Al3BN2P2 (P-4m2, No. 115) was studied in HSE06 (remark: doubtful: it includes the strain energy of another functional's geometry), where its ΔE_f equals -0.8 eV per atom.

ZrPt2Se4Te2 (P-3m1, No. 164) was studied in rVV10, where its ΔE_f equals -0.7 eV per atom.